First-principles data

With SevenNet-l3i5 (machine-learned potential), we obtain for a nanosheet of ZrHf₂SeS₅ (remark: doubtful: the cell and its end members may not have kept one structure) an energy of mixing from Hf2ZrSe6 and Hf2ZrS6 as such sheets of 0.678 meV/atom.
With DFT-PBEsol, we obtain for a nanosheet of ZrHf₂Se₄S₂ (remark: doubtful: the cell and its end members may not have kept one structure) an energy of mixing from Hf2ZrSe6 and Hf2ZrS6 as such sheets of -0.576 meV/atom.
Calculations on a nanosheet of ZrHf₂Se₃S₃ with DFT (r2SCAN) (remark: doubtful: the cell and its end members may not have kept one structure) yield an energy of mixing from Hf2ZrSe6 and Hf2ZrS6 as such sheets of -0.235 meV/atom.